Ru(0001) surface with a monolayer of hydrogen adsorbed at fcc hollow sites, surface Ru atom (bonded to H and 9 Ru, and to C of the adsorbate; level with the adsorbate-free surface's top heavy atom) beside reacted 3-hexyne (turned into C6H11 (with H from the slab, on H and Ru)), surface concentration Γ = 0.99 nm⁻²
functional: r2SCAN ΔSCF on r2SCAN+rVV10 geometries
remark: its lab check passed, but had no case like this; other products may be lower
Fermi-referenced Ru 3d5/2 XPS binding energy calibrated to a single measured peak: 279.78 eV
Ru 3d5/2 binding energy shift relative to the substrate peak: -0.21 eV
ΔBE_initial(Ru 3d5/2) vs. substrate peak: -0.21 eV
screening component of the substrate-referenced ruthenium 3d5/2 binding-energy shift: 0.00 eV

pristine RuAl(110), surface Ru atom (bonded to 6 Al and 4 Ru, and to Cl and Al of the adsorbate; 0.1 Å above the adsorbate-free surface's top heavy atom) beside intact adsorbed AlMe2Cl, surface concentration Γ = 1.00 nm⁻²
functional: RPBE ΔSCF on r2SCAN+rVV10 geometries
remark: its lab check passed, but had no case like this; its calibration, in a metal, may not carry over; at best metastable, as a reacted form is lower
Fermi-referenced Ru 3d5/2 XPS binding energy calibrated to a single measured peak: 278.81 eV